First-principles data

Compound & Method & log10(k$_{f}$/s⁻¹) at 200 °C & log10(k$_{f}$/s⁻¹) at 300 °C & log10(k$_{f}$/s⁻¹) at 400 °C & log10 of the reverse rate coefficient in s⁻¹ per surface site at 300 °C, for unit coverages of the reacting species \\
\hline
splitting of CH$_{3}$N(CH)CH$_{2}$* into CH$_{3}$NCH* + CH$_{2}$* on the mixed aluminum/iridium-terminated IrAl(110) surface & harmonic transition-state theory on RPBE//rev-vdW-DF2 & -0.7 & 1.6 & 3.3 & 4.4 \\